| crystal | system | theory | remark | result |
|---|---|---|---|---|
| formation of Al(CH₃)₂* and H* from AlH(CH₃)₂* on the Al/Ni-terminated NiAl(110) slab with CH₃ preadsorbed at a surface density of 7.5 nm⁻² | A = 0.94 nm² | harmonic transition-state theory on optB88-vdW//rev-vdW-DF2 | the same calculation in rev-vdW-DF2 missed its lab check on clean surfaces' barriers; the layer has a lower arrangement that the search missed; counts from the reactant's rearranged layer; the top may be too high, as its layer is in a higher form than the reactant's | log10 of the reaction probability per collision from the gas (300 °C, if the layer doesn't block it) -0.7 |
| surface step W(CH₃)₆* → W(CH₃)₅* + CH₃* on Si-terminated tetragonal WSi₂(112) with a preadsorbed H coverage of 7.2 nm⁻² | A = 1.24 nm² | harmonic transition-state theory on RPBE//rev-vdW-DF2 | any barrier to entering the layer is left out; may be too fast, as any rise to the separated fragments isn't counted | log10 of the reaction probability per collision from the gas (300 °C, if the layer doesn't block it) -14.9 |
| reaction Si₃H₈* → SiH₃SiH₂SiH₂* + H* on Si-terminated CoSi₂(111) precovered with 3.4 (EtCp) per nm² | A = 1.49 nm² | harmonic transition-state theory on RPBE//rev-vdW-DF2 | the layer has a lower arrangement that the search missed; the barrier may be too high, as the path starts above the reactants' lowest state | log10 of the reaction probability per collision from the gas (300 °C, if the layer doesn't block it) -30.2 |
| reaction N2H4* → 2 NH2* on Ru(0001) precovered with 3.1 Me-amd per nm² | 1.59 nm² cell, Me-amd: N,N'-dimethylacetamidinate | harmonic transition-state theory on RPBE//rev-vdW-DF2 | any barrier to entering the layer is left out | log10 of the reaction probability per collision from the gas (300 °C, if the layer doesn't block it) -15.5 |
| the reaction Rh(acac)(CO)2* → Rh(acac)(CO)* + CO* on Rh(111) precovered with 11.4 Al per nm² | 1.57 nm² cell, acac: acetylacetonate | harmonic transition-state theory on r2SCAN+rVV10//rev-vdW-DF2 | the same calculation in rev-vdW-DF2 missed its lab check on clean surfaces' barriers; the layer has a lower arrangement that the search missed; the surface itself rearranges; the search may have missed a lower arrangement of the layer; the slab's lower magnetic state isn't used; may be too fast, as any rise to the separated fragments isn't counted | log10 of the reaction probability per collision from the gas (300 °C) 0.0 |
| SiHCl₃* → SiCl₃* + H* on I-precovered, Si-terminated TaSi₂(101̄2) (6.5 I/nm²) | A = 1.53 nm² | harmonic transition-state theory on RPBE//rev-vdW-DF2 | the barrier may be too high, as the path starts above the reactants' lowest state; the surface itself rearranges; the layer rearranges into a higher form than its reference, and a lower one may exist; the search may have missed a lower arrangement of the layer; may be too fast, as any rise to the separated fragments isn't counted | log10 of the reaction probability per collision from the gas (300 °C, if the layer doesn't block it) -43.4 |
| CH₃CH(CH₃)OH(ads) → CH₃CH(CH₃)O(ads) + H(ads) on Mo(110) at a Br precoverage of 5.3 nm⁻² | A = 1.12 nm² | harmonic transition-state theory on RPBE//rev-vdW-DF2 | any barrier to entering the layer is left out; may be too fast, as any rise to the separated fragments isn't counted | log10 of the reaction probability per collision from the gas (300 °C, if the layer doesn't block it) -10.2 |
| the reaction TiCpCl3* → TiCpCl2* + Cl* on Si-terminated C54-TiSi2(111) precovered with 5.1 I per nm² | 1.36 nm² cell | harmonic transition-state theory on rev-vdW-DF2 | this method missed its lab check on clean surfaces' barriers; any barrier to entering the layer is left out; may be too fast, as any rise to the separated fragments isn't counted | log10 of the reaction probability per collision from the gas (300 °C, if the layer doesn't block it) -5.8 |
| formation of Al(N(CH₃)₂)(Cp)* and N(CH₃)₂* from Al(N(CH₃)₂)2(Cp)* on RuAl(110) terminated by both Al and Ru atoms | - | harmonic transition-state theory on r2SCAN+rVV10//rev-vdW-DF2 | the same calculation in rev-vdW-DF2 missed its lab check on barriers; the slab's lower magnetic state isn't used | log10 of the reaction probability per collision from the gas (300 °C) 0.0 |
| NiSi₂(111) surface reaction NiCl₂* → NiCl* + Cl* (Si-terminated slab, 15.6 at./nm² of preadsorbed Si) | A = 1.15 nm² | harmonic transition-state theory on rev-vdW-DF2 | this method missed its lab check on clean surfaces' barriers | log10 of the reaction probability per collision from the gas (300 °C) 0.0 |
| elementary step CH₃OH* ⟶ CH₃O* + H* on an Ir(111) surface precovered with hexafluoroacetylacetonate at 1.9 nm⁻² | 1.61 nm² cell, hfac: hexafluoroacetylacetonate | harmonic transition-state theory on RPBE//rev-vdW-DF2 | the barrier may be too high, as the path starts above the reactants' lowest state; any barrier to entering the layer is left out | log10 of the reaction probability per collision from the gas (300 °C, if the layer doesn't block it) -16.1 |
| NbI₅* → NbI₄* + I* on H-precovered, Si-terminated NbSi₂(101̄2) (9.8 H/nm²) | A = 1.53 nm² | harmonic transition-state theory on rev-vdW-DF2 | this method missed its lab check on clean surfaces' barriers; the surface itself rearranges; the layer rearranges into a higher form than its reference, and a lower one may exist; any barrier to entering the layer is left out; may be too fast, as any rise to the separated fragments isn't counted | log10 of the reaction probability per collision from the gas (300 °C, if the layer doesn't block it) 0.0 |
| MoO₂Br₂* → MoO₂Br* + Br* on Mo-precovered, Si-terminated Mo₃Si(110) (17.7 Mo/nm²) | A = 1.35 nm² | harmonic transition-state theory on RPBE//rev-vdW-DF2 | may be too fast, as any rise to the separated fragments isn't counted | log10 of the reaction probability per collision from the gas (300 °C) 0.0 |
| surface reaction Al(CH₃)₂Cl* → Al(CH₃)₂* + Cl* on aluminum-terminated Al₃Ti(110) precovered with 3.6 CH₃CH(CH₃)O/nm² | A = 1.4 nm² | harmonic transition-state theory on r2SCAN+rVV10//rev-vdW-DF2 | the same calculation in rev-vdW-DF2 missed its lab check on clean surfaces' barriers; the saddle has no imaginary mode on a rigid slab; the layer rearranges into a higher form than its reference, and a lower one may exist; any barrier to entering the layer is left out; may be too fast, as any rise to the separated fragments isn't counted | log10 of the reaction probability per collision from the gas (300 °C, if the layer doesn't block it) -2.3 |
| Ni(PF₃)₄* ⟶ Ni(PF₃)₃* + PF₃* on Ni/Si-terminated NiSi(111) with an H areal density of 2.6 atoms per nm² | A = 1.54 nm² | harmonic transition-state theory on RPBE//rev-vdW-DF2 | may be too fast, as any rise to the separated fragments isn't counted | log10 of the reaction probability per collision from the gas (300 °C, if the layer doesn't block it) -17.7 |
| the reaction ZnCl2* → ZnCl* + Cl* on W(110) | - | harmonic transition-state theory on optB88-vdW//rev-vdW-DF2 | the same calculation in rev-vdW-DF2 missed its lab check on barriers; no saddle was found on the path | log10 of the reaction probability per collision from the gas (300 °C) 0.0 |